Simulation summary

compound; system; functional; remark; energy relative to 0.937 rock-salt SrO + 0.063 rock-salt BaO [meV per formula unit]
B1 SrO with 1 substitutional Ba on the Sr sublattice per 16-formula-unit supercell; stress-free; HSE06 on r2SCAN+rVV10 geometries; not checked against measurements; 15.8